* WAlO₄ in P2₁/c, no. 14: LDA electronic density of states near the Fermi level (within about 0.4 eV) 0.462 states/eV per atom